Simulation summary

Q: What does DFT-HSE06 give for F_O in wurtzite BeO (P6₃mc) (ground-state configuration in each charge state) (remark: not checked against measurements)?
A: The lowest eigenvalue of the elastic dipole tensor in charge state +1, with the Fermi level at the VBM (positive for lattice expansion) is 1.0 eV, the P_2 (principal elastic dipole components ordered P_1 ≤ P_2 ≤ P_3, positive = expansive), q = +1, E_F = E_VBM is 1.0 eV and the highest principal component of the elastic dipole tensor, P_max (charge state +1, Fermi level at the valence band maximum, positive for expansion of the host) is 6.9 eV.